Calculated properties

Compound, Space group, Case, Method, Density of states within about 0.2 eV of the Fermi energy [states/eV per atom]
tetragonal TiMoN, I4₁md, -, LDA, 0.746
Hf2As, P-62m, "(10-10) surface, 12.5 Å film", TASK, 0.514
(100)-oriented tetragonal Nb₂WSi₂ surface, P4/mbm, 9.8 Å thick, HSE06, 0.395
(110)-oriented tetragonal V₅Mo₃ surface, P4/mmm, 4.3 Å thick, r2SCAN, 1.487